DFT results

Formula, Symmetry, System, Functional, Result, experiment
Nb2CuGa3, No. 194, -, r²SCAN, volume per atom 14.8 Å³/atom, -
Sr2Mn2As2O, No. 49, -, r²SCAN, magnetization M 0.00 μB per atom, -
KErBr4, P2/c, -, r²SCAN, ΔEf -2.09 eV per atom, -
KMg(CO3)(HCO3)·H2O, No. 4, -, PBE0, calculated direct band gap 7.59 eV; crystallographic density Dx 2.05 g/cc; energy relative to competing phases 24 meV per atom, -
Ba2Ca3Y4O11, C2/m, -, GGA-PBE, ΔEf -3.16 eV per atom, -
BaLuAuSe3, Cmcm, -, HSE06, calculated energy band gap 1.99 eV, -
Cu7PbSn, No. 129, -, GGA-PBE, magnetization M 0.00 μB per atom, -
chalcopyrite CuGaSe2, -, "temperature: 300, doping: 20", r²SCAN, "ratio of the maximum n-type power factor along the best axis to the worst-axis power factor at the same carrier concentration and 300 K 1.1; p-type Nv*K* at 300 K and a carrier density of 10²⁰ cm⁻³ 2.1; thermoelectric power factor (PF) anisotropy ratio, best/worst axis, with hole doping optimised for the best axis (T = 300 K) 1.1", -
GdBiF6, No. 11, -, r²SCAN, ΔEf -3.51 eV per atom, -
VO2, No. 61, -, HSE06, calculated energy band gap 1.89 eV, VO2 (monoclinic): band gap = 0.7 eV (semiconducting phase below 67 C)
KBO2, No. 155, -, HSE06, calculated energy band gap 5.46 eV, -
Na2Li3Si2H13, No. 2, -, r²SCAN, magnetization M 0.00 μB per atom, -
WCl3, No. 12, -, r2SCAN+U+rVV10, volume per atom 24.1 Å³/atom, -
V3CrAl2C2, No. 156, -, r²SCAN, crystallographic density Dx 5.00 g/cc; energy relative to competing phases 53 meV per atom; atomisation energy per atom 5.46 eV per atom; electronic DOS g(EF) 0.54 per eV per atom, -
Na4OI2, I4/mmm, -, HSE06, calculated energy band gap 3.74 eV, -
CuBO2, R-3m, -, HSE06, calculated energy band gap 2.97 eV, -